First-principles data

According to optB86b-vdW on r2SCAN geometries, Ca replacing Si in MoSi2 (moly disilicide) (#139) (chemical potentials bounded by the elemental phases or spontaneous vacancy formation, competing compounds not considered) (remark: not checked against measurements; may not be converged with the cell's size) has a dissolution energy of Ca from bulk Ca (Mo-rich) of 2.45 eV and a dissolution energy of Ca from bulk Ca (Si-rich) of 3.14 eV.
According to r2SCAN+rVV10 with HSE06 band edges, Ti replacing Cd in ordered Mg0.75Cd0.25Te (#215) (alloy with ordered site occupancies) (remark: this method missed its lab check on levels) has a no-phonon line energy for electron trapping by the defect in charge state +1 of 1.47 eV, a relaxation energy for electron capture in charge state +1 of 0.29 eV, an average phonon energy for electron capture in charge state +1 of 25 meV, a lower bound on the Huang–Rhys factor S for electron capture in charge state +1 of 11.9, a classical electron capture barrier ΔEb (initial charge +1) of 1.18 eV and a PL band width W(300 K) for electron capture by the +1 state of 0.30 eV.
According to PBEsol on rescaled r2SCAN geometries, an unsupported 2.9-nm-thick nanosheet with (100) faces, made of TaC (tantalum monocarbide) (#225) (13-layer slab at 300 K, current in the [001] direction) (remark: not checked against measurements) has a ballistic conductance per unit width for a Fermi level shift of -0.2 eV of 31.0 G₀/nm, a ballistic conductance per unit width for a Fermi level shift of -0.1 eV of 32.8 G₀/nm, a ballistic conductance per unit width for a Fermi level shift of +0.1 eV of 36.2 G₀/nm and a ballistic conductance per unit width for a Fermi level shift of +0.2 eV of 37.4 G₀/nm.
At the B3LYP-D4/C-PCM level, OH⁻-mediated Si–O bond scission in the SiO2 model cluster SiF3-OSi(OH)3 in water (microsolvated by 2 extra waters, 1 mol/L etchant, associative route) (remark: this method missed its lab check) shows a ΔG(lower → upper point) at T = 25 °C using the barrier-determining pair from ωB97M-V of 79.2 kJ/mol.
According to rev-vdW-DF2//r2SCAN+rVV10, the ligand transfer F* + AlCl(CH3)2 → Cl* + AlF(CH3)2, which hands Cl to the added Zn atom (originally bonded to 5 F) on (110) ZnF2 with one additional ZnF2 unit (1.65 nm² surface cell) (remark: r2SCAN+rVV10 missed its lab check on barriers; a higher saddle may lie on the way; the product has a lower form) has a max_(i<j) (Ej − Ei) along the reaction path, including desorption of 1.82 eV.
At the PBEsol on HSE06 geometries level, a pair made of Y replacing Ge and P replacing Ge in α-quartz germanium oxide (#152) (charge +1, spin 1/2, about C1 symmetry, nucleus: O with 1 Ge at 1.81 Å and 1 Y at 2.48 Å, with the most spin) (remark: a lower, rearranged state exists) shows an isotropic ¹⁷O HFCC of -22.7 MHz, an anisotropic ¹⁷O hyperfine coupling constant b (A∥ = a + 2b) of -107 MHz, a ¹⁷O quadrupolar coupling constant CQ of -10.2 MHz and an atomic spin population (Voronoi partitioning) of 0.742 electrons.
According to LAK on r2SCAN geometries, an O atom (bonded to 3 In and 1 Zn; 2.78 Å from the defect) at an O vacancy holding one H (charge +1; as H on metal; the missing O was bonded to 3 In; nearest metals In at 2.0 Å, In at 2.3 Å, In at 2.3 Å, Zn at 3.0 Å and In at 3.4 Å) in amorphous In-Zn-O with In:Zn = 5:1 (remark: such values missed their lab check; a learned potential made the glass) has a C_Q (e²qQ/h) of ¹⁷O of 2.90 MHz.
According to PBEsol on HSE06 geometries, a pair made of Ti replacing Al and Hf replacing Al in wurtzite aluminium nitride (charge -1, spin 3/2, about C1 symmetry, nucleus: Ti with 4 N at 2.07 to 2.18 Å, part of the defect and with the most spin) (remark: transition-metal guests' couplings missed their lab check; the ground state is unsure; the orbital term is left out, and may be large) has a dipolar hyperfine constant T for ⁴⁷Ti (A∥ = a_iso + 2T) of -3.72 MHz.
At the hybrid DFT (HSE06) level, Ni replacing Si in beta-carborundum (3C polytype, charge 0, spin 1, about Cs symmetry, nucleus: Si with 4 C at 1.88 to 1.90 Å, 3.1 Å from the atom with the most spin, mean of 2 alike) shows an atomic spin population (Voronoi partitioning) of 0.007 electrons, a net s-electron spin within the atom's projector augmented-wave sphere of 0.002 electrons, a PAW-sphere p spin population of the atom of 0.004 electrons and an integrated d spin density inside the atomic PAW sphere of -0.001 electrons.
At the r2SCAN-D4/SMD//B3LYP-D4 level, OH⁻-mediated In–P bond scission in the InP model cluster In(OH)2(H2O)-PH2 in water (1 further explicit water, etchant at 1 mol/L, hydrolysis) (remark: this method missed its lab check; the change with temperature is unreliable; the metal has fewer neighbors than in many solids, so may react far more easily than its film; the metal may hold too few waters; with so few waters the barrier may be far off; ωB97M-V's barriers on metals are below measured ones) shows a log₁₀(k_TST/s⁻¹) per bond (80 °C, [etchant] = 1 M) of -2.3.
At the hybrid DFT (HSE06) level, N_O-H complex near the a-HfO2/a-In3GaZn2O8 interface (2.6 Å from interface 1 on the amorphous In3GaZn2O8 side) (remark: one site in one model; not checked against measurements) shows a detachment energy of hydrogen as a free atom, with the charge state staying at 0 of 4.52 eV and an energy required to remove the H atom to a free atom, with the Fermi level at the CBM of amorphous In3GaZn2O8 of 3.54 eV.
According to harmonic transition-state theory on r2SCAN+rVV10//rev-vdW-DF2, AlH(CH3)2* → AlH(CH3)* + CH3* on iPr-amd-precovered (1.2 nm⁻²) Al/Ni-terminated NiAl(110) (1.64 nm² cell, iPr-amd: N,N'-diisopropylacetamidinate) (remark: the same calculation in rev-vdW-DF2 missed its lab check on clean surfaces' barriers) has a base-10 logarithm of the forward reaction rate constant in s⁻¹ at 200 °C of 8.0, a base-10 logarithm of the forward reaction rate constant in s⁻¹ at 300 °C of 8.7, a base-10 logarithm of the forward reaction rate constant in s⁻¹ at 400 °C of 9.2, a log₁₀(k_−1/s⁻¹), reverse step, per site with θ = 1 for each reacting adsorbate, T = 300 °C of 9.9 and a common logarithm of the reaction probability per surface collision from the gas phase at 300 °C, layer blocking not included of 0.0.